rev-vdW-DF2 run on reaction Al(CH3)* + H* → Al* + CH4* on Al-terminated D023-ZrAl3(110) (remark: this method puts whole depositions too far uphill) finished: reaction energy for separately adsorbed reactants and products = 0.01 eV
DFT (r2SCAN) run on rutile germanium dioxide [P4_2/mnm], Be_i defect, in the lowest-energy configuration along its migration path (remark: not checked against measurements) finished: relaxation volume in charge state +2 with the Fermi level at the valence band maximum = 7.3 Å3, ΔV_rel (q = +2, EF = EC) = 23.8 Å3
optB88-vdW//rev-vdW-DF2 run on dissociation of adsorbed SiH3Cl into SiH3* and Cl* on Si-terminated CoSi2(111) bearing 1.8 PF3 per nm², cell cross-section 1.12 nm^2 (remark: the same calculation in rev-vdW-DF2 missed its lab check on clean surfaces' barriers) finished: forward activation barrier from the adsorbed reactant = 0.80 eV, reverse activation barrier from the separately adsorbed products = 1.29 eV, saddle-point energy with respect to the gaseous reactant = 0.36 eV, transition-state destabilisation relative to the clean surface, both energies referenced to the gas (positive = less stable) = -0.11 eV
PBE0-D3(BJ)/SMD//B3LYP-D4 run on Si-Si bond cleavage in SiH2(SiH3)-SiH3 (a cluster model of silicon) by F⁻ in aqueous solution, 1 M etchant, 6 more waters treated explicitly, associative channel (remark: this method missed its lab check; no saddle was found, so a constrained structure stands in for it) finished: G(TS2) − G(separated reactants) for the Si–Si bond-breaking step at 25 °C = 99.1 kJ/mol, Gibbs energy ΔG of transition state 3 (silicon–oxygen bond formation) at 25 °C with respect to the reactants at infinite separation = 108.9 kJ/mol